Calculated properties

crystal	space group	theory	result	experimental value
monoclinic WReON$_{3}$H$_{2}$	Pm	hybrid DFT (HSE06)	theoretical min. direct gap 2.88 eV	-
tetragonal Cs$_{2}$LiAlAs$_{2}$	P$\bar{4}$m2	hybrid DFT (HSE06)	theoretical min. direct gap 1.15 eV; theoretical E$_{g}$ (with SOC) 1.04 eV	-
γ-Mg$_{2}$GeO$_{4}$	-	hybrid DFT (HSE06)	theoretical min. direct gap 5.19 eV; theoretical E$_{g}$ (with SOC) 5.18 eV	Mg2GeO4 (spinel, Fd-3m): optical gap = 5.1 eV (film, spectroscopic ellipsometry)
Ba2LaAlO5	Fmmm	hybrid DFT (HSE06)	theoretical min. direct gap 4.44 eV	-
Cd2Al6Te11	C2	hybrid DFT (HSE06)	theoretical min. direct gap 2.42 eV; theoretical E$_{g}$ (with SOC) 2.20 eV	-
orthorhombic ordered BeSe$_{0.75}$S$_{0.25}$	Pmn2$_{1}$	hybrid DFT (HSE06)	theoretical min. direct gap 4.37 eV; theoretical E$_{g}$ (with SOC) 4.05 eV; calculated density 3.88 g cm⁻³; energy above the lowest-energy combination of other phases 14 meV per atom	-
Ra7H12Cl2	P-6	hybrid DFT (HSE06)	theoretical min. direct gap 4.45 eV; theoretical E$_{g}$ (with SOC) 4.33 eV	-
monoclinic Mg$_{3}$Cr$_{2}$F$_{12}$	P2$_{1}$/c	hybrid DFT (HSE06)	theoretical min. direct gap 5.55 eV	-